Compound & Symmetry & System & Theory & Remark & Surface energy per unit area [J m⁻²] \\
\hline
Sc$_2$Ta$_3$C$_4$ & C2/m, monoclinic & (001) surface plane, 6.9 Å film & HSE06 & doubtful: it includes the strain energy of another functional's geometry & 1.83 \\
SnCoGe & F-43m, cubic & (110) surface plane, 6.2 Å film & PBEsol & - & 1.09 \\
ScTeSe & Cmcm, orthorhombic & (010) surface plane, 7.2 Å film & SOGGA & doubtful: it includes the strain energy of another functional's geometry & 0.72 \\
LaRh$_2$ & P6$_3$/mmc, hexagonal & (10-10) surface plane, 13.9 Å film & PBEsol & - & 1.62 \\
BaN$_3$Cl & P2$_1$/m, monoclinic & (010) surface plane, 8.9 Å film & PBEsol & - & 0.33 \\
Ni$_2$AgSi & P4/mmm, tetragonal & (110) surface plane, 3.9 Å film & r2SCAN & - & 1.52 \\
NaF$_3$ & R-3m, rhombohedral & (11-20) surface plane, 5.6 Å film & vdW-DF2 & - & 0.32 \\
Rb2LiCrI6 & P-3m1 & (10-10) surface, 13.6 Å film & r2SCAN & - & 0.08 \\
Ti$_4$AgZn & P4/mmm, tetragonal & (110) surface plane, 6.2 Å film & BEEF-vdW & doubtful: it includes the strain energy of another functional's geometry & 1.92 \\
Sn2Se3 & R-3c & (0001) surface, 13.0 Å film & PET-MAD-S 1.6 (machine-learned potential) & - & 0.04 \\
Fr$_2$Na$_3$Br$_5$ & C2/m, monoclinic & (100) surface plane, 13.2 Å film & PBEsol & - & 0.21 \\
Pd$_4$Au$_3$ & Immm, orthorhombic & (010) surface plane, 5.9 Å film & HISS & doubtful: it includes the strain energy of another functional's geometry & 1.35 \\